{"formula": "4H-Ge", "sg": "P63/mmc", "case": "(0001) surface, 13.4 Å film, hydrogen-capped", "xc": "rSCAN", "remark": "doubtful: it includes the strain energy of another functional's geometry", "surface energy relative to the bulk and H2 molecules [J/m²]": 0.265}
{"formula": "ordered Si0.5Ge0.5(11-20) slab", "sg": "R-3m, No. 166", "case": "3.9 Å film, hydrogen-capped", "xc": "rSCAN", "remark": "doubtful: it includes the strain energy of another functional's geometry", "surface energy relative to the bulk and H2 molecules [J/m²]": 0.200}